First-principles data

crystal, symmetry, system, functional, remark, result, measured
zinc-blende BP, F-43m, -, r2SCAN, -, directional harmonic mean hole mass ⟨1/mh*⟩⁻¹ 0.267 m₀, -
smithsonite (zinc carbonate), R3̄c, -, mBJ, -, directional harmonic mean hole mass ⟨1/mh*⟩⁻¹ 1.971 m₀, -
Cd2STe, P-4m2, -, PBEsol, -, directional harmonic mean hole mass ⟨1/mh*⟩⁻¹ 0.143 m₀; Voigt–Reuss–Hill shear modulus 14.87 GPa; E_VRH 40.59 GPa; second-order elastic constant C11 77.06 GPa; second-order elastic constant C12 30.78 GPa, -
akimotoite (magnesium metasilicate), -, at 12 gigapascals, PBE, doubtful, directional harmonic mean hole mass ⟨1/mh*⟩⁻¹ 2.334 m₀, -
CaMg2N2, P-3m1, -, PBE, -, directional harmonic mean hole mass ⟨1/mh*⟩⁻¹ 0.457 m₀, -
GaBP2, P3m1, -, LDA (VWN), doubtful: the gap is so narrow that the bands may be inverted, directional harmonic mean hole mass ⟨1/mh*⟩⁻¹ 0.318 m₀, -
cubic boron arsenide, -, "biaxial ε∥ = +3%, (001) plane", GFN1-xTB (tight binding), -, directional harmonic mean hole mass ⟨1/mh*⟩⁻¹ 0.191 m₀; strain energy per atom 22.10 meV per atom; ⟨σ∥⟩ (tension positive) 8.615 GPa, -
cadmium sulfide, Cmc2₁, -, PBE+D3, -, directional harmonic mean hole mass ⟨1/mh*⟩⁻¹ 0.350 m₀, CdS (P63mc): hole mass = 0.8 m_e (density-of-states)